Calculated properties

When Ga3Al2As2Sb3 (R3m) is calculated with HSE06, the calculated smallest valence-to-conduction band gap at the same k-point is 0.887 eV. We ran r²SCAN on TiTaC$_2$ (R3m, no. 160) and found that its D$_{calc}$ is 9.627 g cm⁻³, its ⟨d$_{NN}$⟩ is 2.181 angstrom, its unit-cell parameter a is 3.075 angstrom, its c is 15.98 angstrom and its mean Ta-site bond distance (CN = 6) is 2.244 angstrom. We ran TM on LiZrSe$_2$ (P$\bar{3}$m1, no. 164) (-1.5% uniaxial strain along [0001]) and found that its electronic density of states near the Fermi level (within about 0.2 eV) is 0.395 states/eV per atom, its mean magnitude of the group velocity on the Fermi surface is 5.287 10⁵ m/s, its E$_{strain}$ is 1.392 meV/atom and its uniaxial stress σ (positive in tension) is -1.325 GPa. When In$_3$GaSbAs$_3$ (Amm2, no. 38) is calculated with PBEsol (remark: without LO-TO splitting), the top zone-centre optical mode is 231 cm^-1. We ran AM05 on Mg$_4$LaAg (P4/mmm, no. 123) and found that its average volume per atom is 23.1 Å3/atom. When ZrSn$_3$S$_7$Se (P3m1, no. 156) is calculated with rVV10, the calculated band gap is 0.59 eV. When CaLa2GeO (P4/mmm) (on the lattice of CaLa2SnO) is calculated with r²SCAN, the ⟨d$_{NN}$⟩ is 2.682 angstrom and the mean Ge-site bond distance (CN = 12) is 3.535 angstrom. When SrYAl$_4$ (F$\bar{4}$3m, no. 216) (+0.5% biaxial strain in the (110) plane) is calculated with r²SCAN, the average volume per atom is 21.8 Å3/atom. When Cu$_2$SnS$_2$Se (Imm2, no. 44) is calculated with PET-MAD-S 1.6 (machine-learned potential), the lowest ω$_{opt}$(Γ) (< 0 if imaginary) is 64.34 cm^-1, the direction-averaged lattice contribution to the thermal conductivity at 300 K is 3.809 W m⁻¹ K⁻¹ and the lattice thermal conductivity (κ$_{xx}$ + κ$_{yy}$ + κ$_{zz}$)/3 at 300 K with one isotope per element is 3.850 W m⁻¹ K⁻¹. When Ga$_3$AlB$_3$N$_7$ (R3m, no. 160) (at 4 GPa) is calculated with PBEsol (remark: without LO-TO splitting), the top zone-centre optical mode is 1211 cm^-1. When Ga$_2$Al$_4$N$_3$As$_3$ (Cm, no. 8) (+1.6% uniaxial strain along [100]) is calculated with HSE06 (remark: doubtful: this method may have relaxed the cell to another structure than the given one), the average volume per atom is 16.5 Å3/atom. We ran SevenNet-0 (machine-learned potential) on HfTiFe$_4$ (F$\bar{4}$3m, no. 216) and found that its bulk modulus B$_0$ is 153 GPa.